- PdSr3 [No. 63], Hf(Sr) center (14-fold site), 1 out of 18: r²SCAN electronic DOS in a window of about ±0.4 eV centered on the Fermi energy 0.832 states/eV per atom
- Sc2FeSiGe [No. 44]: r²SCAN electronic DOS in a window of about ±0.4 eV centered on the Fermi energy 0.614 states/eV per atom, FeSc2Si2–FeSc2Ge2 mixing energy (Immm endmembers as reference) 32.56 meV atom⁻¹
- CuSnZnMnSe4 [C2]: DFT-LDA electronic DOS in a window of about ±0.4 eV centered on the Fermi energy 0.238 states/eV per atom, spin polarization P close to the Fermi level -0.80 %, maximum spin magnetic moment on a single atom 4.378 μ_B
- Y2RuCoSi2 [P-4m2], neutral Ru vacancy, 24-atom cell: GGA-PBEsol electronic DOS in a window of about ±0.4 eV centered on the Fermi energy 0.663 states/eV per atom
- Ti2Ni [Fd-3m], In substituting for Ti (6-fold site), 1 in 16: HSE electronic DOS in a window of about ±0.4 eV centered on the Fermi energy 0.551 states/eV per atom
- Zn2Ag5Ca2 [No. 123], V(Ag)[0] center (next to 2 Zn), 36 atoms per supercell: r2SCAN+SOC electronic DOS in a window of about ±0.4 eV centered on the Fermi energy 0.379 states/eV per atom
- Fe3O4 [I41/amd]: HSE (remark: doubtful: the run may have ended in a false, metastable or unconverged electronic or spin state) electronic DOS in a window of about ±0.4 eV centered on the Fermi energy 0.234 states/eV per atom, spin polarization P close to the Fermi level -100 %
- TiHf2S2Se4 [No. 164]: HSE06+D3(BJ) (remark: doubtful: the average over energy may be far from the value at the Fermi level itself, and can even change the other way) electronic DOS in a window of about ±0.4 eV centered on the Fermi energy 0.088 states/eV per atom
- Ru6NbTa2Ti3 [No. 164], Zr(Ta) center, 1 out of 8: SOGGA11 electronic DOS in a window of about ±0.4 eV centered on the Fermi energy 1.055 states/eV per atom
- NbZrHf2N4 [No. 25]: BLYP electronic DOS in a window of about ±0.4 eV centered on the Fermi energy 0.333 states/eV per atom
- Ta5Ru3 [P4/mmm], Hf substituting for Ta (site 3 of 3), 1 in 20: HSE electronic DOS in a window of about ±0.4 eV centered on the Fermi energy 0.651 states/eV per atom
- W2B (tungsten hemiboride) [No. 140], Zn(W) center, 1 out of 16: GGA-PBEsol electronic DOS in a window of about ±0.4 eV centered on the Fermi energy 0.487 states/eV per atom